Simulation summary

With ωB97X-D3(BJ), we obtain for gaseous Si(OMe)2⁺ (doublet, cation of: dimethoxosilicon) a Si Hirshfeld charge of 0.81 e, a stockholder (Hirshfeld) charge per MeO ligand of 0.10 e, a spin population (Hirshfeld) of the silicon atom of 0.71 and a Hirshfeld spin population per methoxide ligand of 0.14. With ωB97X-D3(BJ), we obtain for gaseous SiEt(NMe2)⁻ (doublet, anion of: (dimethylamido)(ethyl)silicon) (remark: more diffuse functions might bind the anion more; the ion is at best metastable) a Si Hirshfeld charge of -0.32 e, a q_Hirshfeld(Et) of -0.32 e, a net charge on the dimethylamino ligand from Hirshfeld population analysis of -0.36 e, a spin population (Hirshfeld) of the silicon atom of 0.74, an ethyl group Hirshfeld spin population of 0.12 and a dimethylamido ligand spin population from Hirshfeld analysis of 0.15. With ωB97X-D3(BJ), we obtain for gaseous SiO2⁻ (doublet, anion of: silicon dioxide) a Si Hirshfeld charge of 0.15 e, a Hirshfeld atomic charge of each O of -0.58 e, a spin population (Hirshfeld) of the silicon atom of 0.68 and a Hirshfeld spin population on each O atom of 0.16. Calculations on gaseous SiBr2 (name: dibromosilylene) with ωB97X-D3(BJ) yield a Si Hirshfeld charge of 0.23 e and a Hirshfeld atomic charge of each Br of -0.12 e. With ωB97X-D3(BJ), we obtain for gaseous SiHFClBr (name: bromochlorofluorosilane) a Si Hirshfeld charge of 0.41 e, a H Hirshfeld charge of -0.05 e, a F Hirshfeld charge of -0.19 e, a Cl Hirshfeld charge of -0.09 e and a Br Hirshfeld charge of -0.07 e. Calculations on gaseous SiI(OMe)3⁻ (doublet, anion of: iodotrimethoxysilane) with ωB97X-D3(BJ) (remark: the ion is at best metastable) yield a Si Hirshfeld charge of 0.33 e, an I Hirshfeld charge of -0.52 e, a minimum q_Hirshfeld among the OMe ligands of -0.28 e, a max. Hirshfeld charge per OMe ligand of -0.26 e, a spin population (Hirshfeld) of the silicon atom of 0.55 and a spin population (Hirshfeld) of the iodine atom of 0.27. With ωB97X-D3(BJ), we obtain for gaseous Si(O)H(OH) (name: hydrido(hydroxo)oxosilicon) a Si Hirshfeld charge of 0.60 e, a Hirshfeld partial charge on the terminal oxygen bound to the central silicon of -0.48 e, a Hirshfeld partial charge on the terminal hydrogen bound to the central silicon of -0.03 e and a Hirshfeld charge of the hydroxo ligand of -0.09 e. With ωB97X-D3(BJ), we obtain for gaseous Si(NH2)(NMe2) (name: amido(dimethylamido)silicon) a Si Hirshfeld charge of 0.17 e, a Hirshfeld charge of the amido ligand of -0.10 e and a net charge on the dimethylamino ligand from Hirshfeld population analysis of -0.07 e. Calculations on gaseous SiCl(NH2)2⁺ (singlet, cation of: diamidochlorosilicon) with ωB97X-D3(BJ) yield a Si Hirshfeld charge of 0.69 e, a Cl Hirshfeld charge of 0.08 e and a net charge of each amido ligand from Hirshfeld population analysis of 0.11 e. With ωB97X-D3(BJ), we obtain for gaseous Si(NMe2)2(OH)⁺ (singlet, cation of: bis(dimethylamido)(hydroxo)silicon) a Si Hirshfeld charge of 0.70 e, a net charge on each dimethylamido ligand from Hirshfeld population analysis of 0.17 e and a Hirshfeld charge of the hydroxo ligand of -0.03 e. With ωB97X-D3(BJ), we obtain for gaseous SiH(OMe)2⁻ (singlet, anion of: hydridodimethoxosilicon) a Si Hirshfeld charge of -0.12 e, a Hirshfeld partial charge on the terminal hydrogen bound to the central silicon of -0.17 e and a stockholder (Hirshfeld) charge per MeO ligand of -0.36 e. With ωB97X-D3(BJ), we obtain for gaseous SiOF (name: fluorooxosilicon) a Si Hirshfeld charge of 0.58 e, an O Hirshfeld charge of -0.41 e, a F Hirshfeld charge of -0.17 e, a spin population (Hirshfeld) of the silicon atom of 0.68, a spin population (Hirshfeld) of the oxygen atom of 0.24 and a spin population (Hirshfeld) of the fluorine atom of 0.09. With ωB97X-D3(BJ), we obtain for gaseous Si(OH)(OtBu)2⁻ (singlet, anion of: bis(tert-butoxo)(hydroxo)silicon) a Si Hirshfeld charge of 0.04 e, a Hirshfeld charge of the hydroxo ligand of -0.27 e, a least positive Hirshfeld charge on one tert-butoxo ligand of -0.39 e and a most positive Hirshfeld charge on one tert-butoxo ligand of -0.38 e. Calculations on gaseous SiBr(OMe) (name: bromo(methoxo)silicon) with ωB97X-D3(BJ) yield a Si Hirshfeld charge of 0.29 e, a Br Hirshfeld charge of -0.17 e and a Hirshfeld fragment charge of CH3O of -0.12 e. Calculations on gaseous SiCl(OEt)⁻ (doublet, anion of: chloro(ethoxo)silicon) with ωB97X-D3(BJ) yield a Si Hirshfeld charge of -0.26 e, a Cl Hirshfeld charge of -0.38 e, an ethoxide ligand charge (Hirshfeld) of -0.36 e, a spin population (Hirshfeld) of the silicon atom of 0.82, a spin population (Hirshfeld) of the chlorine atom of 0.07 and a Hirshfeld spin on the OEt group of 0.11. With ωB97X-D3(BJ), we obtain for gaseous SiHCl2⁻ (singlet, anion of: dichlorosilyl radical) a Si Hirshfeld charge of -0.15 e, a H Hirshfeld charge of -0.15 e and a Hirshfeld atomic charge of each Cl of -0.35 e.